At the HSEsol level, molysite (FeCl3) (remark: not the ground state) shows a net magnetic moment μ of 1.25 μB per atom.
At the HSE level, CaCoNiPb2 (P42/mmc) shows a net magnetic moment μ of 0.36 μB per atom.